monoclinic zirconia (P2<sub>1</sub>/c, #14), complex of an aluminum substitutional on zirconium and a strontium substitutional on zirconium (AlZr–SrZr), charge -3, atom: O with 1 Al at 1.81 Å, 1 Zr at 2.02 Å and 1 Sr at 2.39 Å, 1.8 Å from the defect; r²SCAN ΔSCF (remark: such values missed their lab check); oxygen 1s core-electron binding energy minus its value at the same site in the defect-free lattice -1.26 eV; O 1s core-level shift with respect to the site-averaged pristine bulk value -1.48 eV; initial-state component of the oxygen 1s XPS chemical shift, referenced to the same crystallographic site in the defect-free host -1.51 eV; final-state term of the O 1s CLS (referenced to the equivalent site in the defect-free bulk) 0.25 eV